Computed values

[HSE] VRuRh4 (P2/m, #10): density of states within about 0.4 eV of the Fermi energy = 0.691 states/eV per atom
[HISS] IrBi2 (110) surface (C2/m, #12), t_film = 7.8 Å: calculated VBM–CBM gap = 0.0 eV [measured: bulk IrBi2 (monoclinic, P21/c): band gap = 0 eV (a metal, no gap)]
[r²SCAN] NbNiSi (Pnma), (001) surface, 10.5 Å film: calculated VBM–CBM gap = 0.0 eV
[PET-MAD-S 1.6 (machine-learned potential)] K2SiAs2 (Ibam, #72), neutral neon interstitial (Ne(i)), 30-atom supercell, elemental reference states: E_form = 0.5 eV
[GGA-PBEsol] In7RuSb8 (P-4m2), far pair (remark: doubtful): total spin moment ms of the cell = 0.498 μ_B, maximum spin magnetic moment on a single atom = 0.092 μ_B, energy change ΔE on forming the pair from isolated defects = -0.165 eV
[r²SCAN] Ga7P5Sb2 (Cm, #8), tin at the gallium position (Sn(Ga)) (site 3 of 7), 1-in-21 replacement: ΔE_sub = 1.6 eV
[PET-MAD-S 1.6 (machine-learned potential)] MgPd5Al4 (P4/mmm): arithmetic mean of the Voigt and Reuss shear moduli = 48.67 GPa, Young's modulus (Voigt–Reuss–Hill average) = 129.5 GPa, elastic tensor component C11 = 159.8 GPa, elastic tensor component C12 = 112.9 GPa, elastic tensor component C13 = 113.2 GPa, elastic tensor component C33 = 150.1 GPa
[r²SCAN] LaCu2P2 (Fmmm, #69): density of states within about 0.4 eV of the Fermi energy = 0.360 states/eV per atom
[r²SCAN] L12 Ni3In, tin at the nickel position (Sn(Ni)), 1-in-24 replacement (remark: doubtful): total spin moment ms of the cell = 3.57 μ_B
[r²SCAN] WSnF5 (100) surface (C2/c, #15), t_film = 8.4 Å: surface energy = -0.2 J/m^2
[sX-LDA] Rb2PdF6 (111) surface (Fm-3m, #225), t_film = 19.8 Å: ionization potential (IP) = 9.9 eV
[HSE] Ta2W3 (R-3m), (11-20) surface, 9.0 Å film: calculated VBM–CBM gap = 0.0 eV